First-principles data

| compound | space group | case | theory | remark | density of states within about 0.2 eV of the Fermi energy [states/eV per atom] | spin polarization near the Fermi level [%] | max. atomic spin moment ms [μ_B] |
|---|---|---|---|---|---|---|---|
| VSSe | Cm, no. 8 | - | optB88-vdW | - | 0.461 | -54.83 | 0.917 |
| Co3CuAl4 | P3m1 | on the lattice of Co3CuIn4 | rVV10 | doubtful: a control may not isolate what it is meant to, or may not be quite as described | 1.158 | -59.56 | 1.529 |